(111) tetragonal MgHf9Ga2Sb4 surface (space group I-42m, No. 121) by r²SCAN+rVV10 → γ_surf 1.79 J/m^2
(11-2) monoclinic KCdBSe3 surface (space group Cc, No. 9) by r²SCAN+rVV10 → γ_surf 0.35 J/m^2